With HSE06, we obtain for La2Pt4ZnAg3 (#21) a calculated band gap Eg of 0.00 eV.
With SCAN, we obtain for ZrTi2B6 (#166) a calculated band gap Eg of 0.00 eV.
With HISS, we obtain for Ni2AgAl (Fmmm) a calculated band gap Eg of 0.00 eV.
With HISS, we obtain for Ti2As (#139) a calculated band gap Eg of 0.00 eV.